DFT results

We ran r²SCAN-D4/SMD//B3LYP-D4 on F⁻-induced Sn–O bond scission in the SnO2 model cluster Sn(OH)3-OSn(OH)3 in water (plus 6 explicit H2O, etchant conc. 1 M, route beginning with attachment of the incoming group to the metal) (remark: this method missed its lab check; no saddle was found, so a constrained structure stands in for it; includes the metal's uptake of water; the metal may hold too few waters; forms with a further bridge, which can be much lower, were left out) and found that its Gibbs free energy of TS2 (Sn–O bond cleavage) relative to the separated reactants at 25 °C is -107.1 kJ/mol.
We ran r²SCAN on HSE06 geometries on a nearest-neighbor Nb_Hf–V_O pair in m-hafnium oxide (charge +2, spin 1/2, on the O site with 3 Hf at a mean 2.08 Å, about C1 symmetry, nucleus: O with 1 Nb at 2.07 Å and 3 Hf at 2.17 to 2.36 Å, 2.07 Å from the atom with the most spin) and found that its ¹⁷O quadrupolar coupling constant C_Q is -1.61 MHz and its net unpaired spin inside the atomic Voronoi polyhedron is 0.071 electrons.
When Me-amd loss from adsorbed Al(Me-amd)(C2H5) on Al-terminated NiAl(100), giving adsorbed Al(C2H5) and adsorbed Me-amd (Me-amd: N,N'-dimethylacetamidinate) is calculated with harmonic transition-state theory on rev-vdW-DF2 (remark: this method missed its lab check on barriers), the log10 of the forward rate constant in s⁻¹ at 200 °C is 5.0, the log10 of the forward rate constant in s⁻¹ at 300 °C is 6.6, the log10 of the forward rate constant in s⁻¹ at 400 °C is 7.7 and the log10 k_b (s⁻¹ per site, unit coverages) at 300 °C is 4.8.
When diffusion of the pair of substitutional Cl and a vacancy on Si sites in bulk C11b WSi2 is calculated with DFT-r2SCAN (remark: not checked against measurements), the migration energy (E_m) is 1.56 eV.
When Au diffusion by exchange with a vacancy in NbAl3 (niobium trialuminide) in I4/mmm, No. 139 (Al-site species + V_Al pair, chemical-potential range cut off by elemental precipitation or spontaneous vacancies, stability against other compounds not imposed) is calculated with optB86b-vdW on r²SCAN geometries (remark: the same calculation in r2SCAN missed its lab check; diffusion in real samples may be far faster), the E_a for diffusion, equilibrium c_v, Nb-rich is 3.30 eV and the E_a for diffusion, equilibrium c_v, Al-rich is 3.86 eV.
When an ordered monolayer of the amine C10H6F17N (R-NH2 → RNH2*, R = 1H,1H,2H,2H-perfluorodecyl) on pristine Pt(111) (surface density 3.75 molecules per nm², 1 in each cell) is calculated with rev-vdW-DF2, the n(gauche) for the tail bonds is 0 per cell, the mean molecule–substrate bond count is 1 per molecule and the bond distance between the adsorbate N and the surface Pt is 2.18 angstrom.
When a N_i center in c-indium oxide (total magnetization (μB): 1 for q = +4, 0 for q = +3, metastable minimum for q = +3) is calculated with DD-r²SCAN (remark: the same atoms are lower as another defect; the carrier changes its orbital on the way; such barriers missed their lab check, and real ones can be far lower), the classical electron trapping barrier from configuration-coordinate potential energy curves, defect charge +4 before capture is 0.11 eV and the Marcus barrier for electron capture in charge state +4 is 0.12 eV.
We ran DFT-HSE06 on a nearest-neighbor O_C–H_i pair in 4H-silicon carbide (k-type C site, M = 0 μB (q = +1), M = 1 μB (q = 0), metastable structure at q = +1) (remark: such energies were too low in their lab check) and found that its vertical optical ionization energy, electron to the conduction band, initial charge state 0 is 0.69 eV and its vertical emission energy for radiative capture of a hole by the defect in charge state 0 is 2.45 eV.